Computed values

Calculations on Li₃ScPu₂Te₆ (space group C2/m) with r2SCAN+rVV10 yield an occupied Te 5s band center relative to the valence band maximum of -10.66 eV, a Te 5p electron count per atom (filled states) of 4.7 and an occupied Te 5p band center relative to the valence band maximum of -2.27 eV.